Computed values

C11b HfPd2, (110) slab, 9.7 Å thick film by DFT-PBE → surface energy 1.46 J/m²
TiSnSe2Te2 in Pm, neutral Sn-on-Ti antisite, 24-atom cell, from the pure elements by DFT (LDA) (remark: doubtful: it includes the strain energy of another functional's geometry) → E_f 2.05 eV
ZnPb in #221, (110) slab, 7.8 Å thick film by MACE-MPA-0 (machine-learned potential) → surface energy 0.31 J/m²
CdHgSeTe in #160, (11-20) slab, 4.5 Å thick film by PBE+D3 (remark: doubtful: it includes the strain energy of another functional's geometry) → surface energy 0.28 J/m²
Zr3TaC4 in #166 by DFT-PBEsol → N(E) within ~0.4 eV of E_F 0.231 states/eV per atom
ZrHf2TiO8 in #21 by DFT-PBE → mixing enthalpy with respect to C222 ZrTi3O8 and C222 ZrHf3O8 10.55 meV/atom
NbGe2 in #153, neutral vacant niobium site, supercell of 27 atoms by vdW-DF-cx → N(E) within ~0.4 eV of E_F 0.366 states/eV per atom
Al2GeSiO7 in #8, (010) slab, 11.8 Å thick film by rigid-ion Morse (force field) → surface energy 2.48 J/m²
Ge4SSe3 in #6, aluminum substitutional on germanium (site 1 of 4), 6.25% Al-doped by rev-vdW-DF2 → unit-cell parameter a 4.315 Å, cell length b 3.825 Å, lattice parameter c 10.96 Å, average of the 3 shortest interatomic distances from the doping site 2.517 Å, volume change per atom -1.518 %
CaC2-type BaO2, (110) slab, 16.0 Å thick film by PET-MAD-S 1.6+D3(BJ) (machine-learned potential) → surface energy 0.64 J/m²
MgZnSSe in P3m1, (11-20) surface, 8.1 Å film by HSE06@PBE → VBM depth below vacuum 6.88 eV
CuSe in #216, (110) slab, 9.6 Å thick film by DFT-PBEsol → work function Φ 5.66 eV